First-principles data

Task: estimate the HSE06 result for Hf2Nb2CN2 [Imm2].
Answer: E_f -1.14 eV atom⁻¹